Simulation summary

| Crystal | Case | Functional | Remark | Height along the surface normal, measured from the adsorbate-free slab's topmost heavy atom [angstrom] |
|---|---|---|---|---|
| bare, distorted (100) surface of cubic TaN | O atom (bonded to C and Si, and to Ta of the surface; O-C 1.44 Å, O-Si 1.70 Å, O-surface Ta 2.23 Å) of intact adsorbed Si(OEt)4, coverage 0.65 per nm² | r2SCAN+rVV10 | the thin slab distorts; the surface is metastable, as it has a lower form | 1.6 |
| α-cristobalite SiO2(101) surface with 2.4 OSi(CH3)3 and 2.4 OH groups per nm² | Cl atom (bonded to Nb; Cl-Nb 2.27 Å) of intact adsorbed NbCl5, coverage 0.61 per nm² | r2SCAN+rVV10 | one of several forms of this termination | 0.8 |
| Ru(0001), with a full layer of H in fcc hollows | O atom (in a molecule with no bond to the surface; bonded to C and Hf; O-C 1.39 Å, O-Hf 1.93 Å; one of 3 alike) of intact adsorbed Hf(OMe)4, coverage 0.99 per nm² | r2SCAN+rVV10 | - | 3.5 |
| clean GaN(10-10) | F atom (bonded to W; F-W 1.84 Å; one of 2 alike) of intact adsorbed WF6, coverage 1.01 per nm² | r2SCAN+rVV10 | partly dissociated, with a bond stretched by over 18% | 2.4 |